Calculated properties

## monoclinic Pt2TaSSe5 (Cm)
r²SCAN+D3(BJ) results
average DOS within approximately ±0.2 eV of the Fermi level: 0.427 states/eV per atom

## tetragonal Sn3Y5 (I4/mcm), (101) facet, 10.8 Å film
optPBE-vdW results
average DOS within approximately ±0.2 eV of the Fermi level: 1.106 states/eV per atom

## hexagonal Mn3Ge (P63/mmc), (0001) facet, 8.2 Å film
PBEsol results
average DOS within approximately ±0.2 eV of the Fermi level: 1.493 states/eV per atom
spin polarisation of the electronic states near the Fermi level: 30.79 %
largest local magnetic moment (spin contribution): 2.080 Bohr magnetons

## Ti5In2Sb (I4/mmm), (100) surface, 10.4 Å film
r2SCAN results
average DOS within approximately ±0.2 eV of the Fermi level: 0.912 states/eV per atom

## hexagonal InTi4GeC2 (P-6m2), (11-20) facet, 6.2 Å film
N12 results
average DOS within approximately ±0.2 eV of the Fermi level: 0.733 states/eV per atom

## rhombohedral PdY2Se (R-3m), (11-20) facet, 3.9 Å film
PBEsol results
average DOS within approximately ±0.2 eV of the Fermi level: 0.614 states/eV per atom

## trigonal Nb2HfC3 (P-3m1)
HSE06 results
average DOS within approximately ±0.2 eV of the Fermi level: 0.221 states/eV per atom

## trigonal Y3PTe2 (P-3m1), (10-10) facet, 14.3 Å film
SCAN+rVV10 results
average DOS within approximately ±0.2 eV of the Fermi level: 0.471 states/eV per atom